{"formula": "C₁₀H₉N", "sg": "P2₁/c", "xc": "r2SCAN+rVV10", "E_hull [meV/atom]": 147, "crystal binding energy relative to isolated atoms [eV per atom]": 5.17, "D_calc [g/cc]": 1.33}